Simulation summary

With PBEsol on r²SCAN+rVV10 geometries, we obtain for N-for-O substitution at the (010)-plane 180° ferroelectric domain wall in o-phase (Pca2_1) HfO$_2$ (with the tetragonal pattern reversed and the polar layers in register, which is locally Pbca, at -2% biaxial strain across the polar axis, charge -1, defect at (0.25, 0.75, 0.25) of the non-polar parent's cell, 3-fold O site, one defect per 52 Å² of wall, wall moving with oxygen crossing the cation plane) (remark: not checked against measurements; uncorrected for its images' field, which can attract the wall) an E$_b$ (wall step through the defect, easier direction) of 0.716 eV, a domain-wall step barrier through the defect, harder direction of 0.747 eV, an E$_a$ for domain-wall motion past the defect (overall, easy direction) of 0.759 eV and an overall energy barrier for the domain wall to pass the defect, harder direction of 0.789 eV.
Calculations on polar orthorhombic Pca2₁ HfO$_2$ with an O vacancy at the 180° domain wall on (010) (with the tetragonal pattern kept and the polar layers in register, at -1% biaxial strain across the polar axis, charge 0, defect at (0.25, 0.25, 0.25) of the non-polar parent's cell, 4-fold O site, one defect per 53 Å² of wall, wall moving with oxygen staying in its cation tetrahedron) with r²SCAN+rVV10 (remark: not checked against measurements) yield an E$_b$ (wall step through the defect, easier direction) of 0.164 eV, a domain-wall step barrier through the defect, harder direction of 0.267 eV, an E$_a$ for domain-wall motion past the defect (overall, easy direction) of 0.284 eV, an overall energy barrier for the domain wall to pass the defect, harder direction of 0.284 eV and an E$_b$ of the pristine domain wall (same wall area) of 0.213 eV.
With r²SCAN+rVV10, we obtain for P in place of N at the 180° domain wall on (10-10) in wurtzite AlN (the zigzag inversion boundary IDB*, charge 0, one defect per 185 Å² of wall, wall moving held flat) (remark: not checked against measurements) an E$_b$ (wall step through the defect, easier direction) of 5.928 eV, a domain-wall step barrier through the defect, harder direction of 6.002 eV, an E$_a$ for domain-wall motion past the defect (overall, easy direction) of 6.084 eV, an overall energy barrier for the domain wall to pass the defect, harder direction of 6.124 eV and an E$_b$ of the pristine domain wall (same wall area) of 6.034 eV.